Simulation summary

Calculations on a (11-20) slab of lonsdaleite Ge (4.0 Å film with H-terminated surfaces) with DFT (LDA) (remark: doubtful: it includes the strain energy of another functional's geometry) yield a surface energy γ relative to the bulk crystal and gas-phase H2 of 0.285 J/m².
Calculations on a (11-20) slab of ordered Si0.5Ge0.5 (P3m1, #156) (8.0 Å film with H-terminated surfaces) with DFT (LDA) yield a surface energy γ relative to the bulk crystal and gas-phase H2 of 0.179 J/m².